DFT results

SevenNet-l3i5 (machine-learned potential) gives PdNiGe₂ in No. 31 (biaxially strained by +1.5% in the (001) plane) an energy relative to the unstrained cell of 2.399 meV/atom and a mean in-plane stress, positive in tension of 1.694 GPa. PET-OMat-S (machine-learned potential) predicts that TiCuAl₂ in No. 31 has a shear modulus (Hill average) of 56.22 GPa and a Young's modulus (Hill average) of 144.3 GPa. MS2 gives CaAl2Si2-type BaCd2As2 in P-3m1 a volume of 27 Å³/atom. DFT (LDA) predicts that SiSn in Pmma has a bulk modulus of 63 GPa. vdW-DF-cx predicts that Cs2PbGeI6 in Fm-3m (+3% biaxial strain in the (001) plane, other dimensions held) has an electron effective mass of 0.13 m_e. GW (G₀W₀@LDA) predicts that GaAlAs2 in P3m1 has a calculated smallest direct gap of 1.252 eV. DFT (LDA) gives ScGa₂PO₇ in No. 8 (-0.75% axial strain in the [010] direction) a longest distance from P to its first shell of neighbours of 1.560 Å and a mean transverse strain of 0.186 %. PBE+D3(BJ) gives CsLuC₂O₆ in No. 15 a formation energy of -2.2 eV/atom.